Computed values

Hf0.5Zr0.5O2 in the polar orthorhombic Pca2_1 structure with Ga replacing 3.12% and Sc replacing 3.12% of the cations, charge-balanced by vacancies on 1.56% of the O sites, stress-free, one quasi-random Hf15Zr15GaScO63 cell, single domain, axis 1 the long one and 3 along the polarization as counted from fluorite
functional: LDA
remark: not checked against measurements
stiffness coefficient C44: 78 GPa
stiffness coefficient C55: 82 GPa
stiffness coefficient C66: 120 GPa

polar Pca2₁ Hf0.5Zr0.5O2 containing Tm on 6.25% of cation sites together with compensating O-site vacancies on 1.56% of O sites, stress-free, one quasi-random Hf15Zr15Tm2O63 cell, single domain, axis 1 the long one and 3 along the polarization as counted from fluorite
functional: PBEsol
remark: not checked against measurements
stiffness coefficient C44: 81 GPa
stiffness coefficient C55: 78 GPa
stiffness coefficient C66: 113 GPa